Computed values

ZrNiAl in P-62m, no. 189, (10-10) surface, t_film = 11.9 Å by DFT-r2SCAN -> density of states within about 0.2 eV of the Fermi level 0.632 states/eV per atom
ordered Ga0.5Al0.5P0.25As0.75 in R3m, no. 160, (11-20) surface, t_film = 9.8 Å by DFT-PBEsol -> electron affinity 4.4 eV
BN, C dopant on a N site (C_N) in a sheet, 1 of 16 replaced by DFT-PBEsol -> ionization energy 5.6 eV
Cs2TiBrI4Cl in Cm by DFT (LDA) -> mean distance from I to its nearest neighbour 2.734 Å, mean distance from Cl to its nearest neighbour 2.281 Å
Co8IrAg2Cu in Pm, no. 6 by DFT-r2SCAN -> net magnetic moment 1.3 μB/atom
ordered ZrSnS2.5Se1.5 in Cm, no. 8 by DFT-PBEsol -> calculated gap between filled and empty levels 0.036 eV
Cd2Zn6S7Se in P3m1, neutral Cd vacancy (next to 3 S and 1 Se), 48-atom cell by DFT-PBEsol -> mean outward shift of the defect site's first shell of neighbours -0.290 Å, largest shift of a host atom 0.299 Å
InAlSe3 in R3c, no. 161 by DFT-PBEsol -> shear modulus (Hill average) 28.77 GPa, Young's modulus (Hill average) 76.08 GPa, elastic constant C11 120.1 GPa, elastic constant C12 59.93 GPa, elastic constant C13 43.33 GPa
MoMn in Cmmm, no. 65, (010) surface, t_film = 10.6 Å by DFT-PBE (remark: doubtful: it includes the strain energy of another functional's geometry) -> surface energy 2.7 J/m2
δ-Ni3Sb, (100) surface, t_film = 8.6 Å by vdW-DF2 -> work function 4.5 eV
ordered Mg0.2Hg0.2Zn0.6S in Cm, no. 8 by DFT-HSE06 -> calculated widest gap near the Fermi level 1.959 eV, calculated gap between filled and empty levels 1.959 eV
Ge3C in P3m1, no. 156 by DFT (LDA) -> lattice constant a 3.554 Å, lattice constant c 6.072 Å, density 5.749 g/cm³, mean distance to the nearest neighbour 2.108 Å, shortest distance between two atoms 1.993 Å
B19 TiPt, (100) surface, t_film = 11.4 Å by MEAM (force field) -> surface energy 2.5 J/m2
Ti3Co3Si2Ge in P-6, no. 174 by DFT-PBE -> net magnetic moment 0.0 μB/atom
PdAuSn8 in C222, no. 21, (010) surface, t_film = 17.6 Å by DFT (LDA) (remark: doubtful: it includes the strain energy of another functional's geometry) -> surface energy 0.5 J/m2
WTiO4 in Pmma by DFT-PBEsol -> lattice constant a 3.933 Å, lattice constant b 3.827 Å, lattice constant c 8.961 Å, density 7.280 g/cm³, mean distance to the nearest neighbour 1.924 Å, shortest distance between two atoms 1.887 Å